Calculated properties

crystal  space group  method  largest longitudinal component of the piezoelectric stress tensor in any direction [C/m²]  largest longitudinal piezoelectric modulus d [pC/N]  maximum piezoelectric strain constant in shear [pC/N]  absolute value of the hydrostatic piezoelectric charge coefficient [pC/N]  highest longitudinal piezoelectric coefficient g [mV m/N]  largest squared thickness coupling factor [%]
ordered Mg$_{0.5}$Zn$_{0.5}$Te  #122  r2SCAN+rVV10 and r2SCAN  0.07  1.3  2.7  0.0  17.5  0.1